Simulation summary

AgSrLaCl6 (space group P3, No. 143), temperature: 300 by Boltzmann equation in PET-MAD, on a structure that the potential relaxed and DFT didn't => mode-averaged relative phonon linewidth ⟨Γ/ω⟩ (MLFF + BTE, 300 K) 10.3 %
AgSrLaBr6 (space group P-6, No. 174), temperature: 300 by Boltzmann equation in PET-MAD, on a structure that the potential relaxed and DFT didn't => mode-averaged relative phonon linewidth ⟨Γ/ω⟩ (MLFF + BTE, 300 K) 8.0 %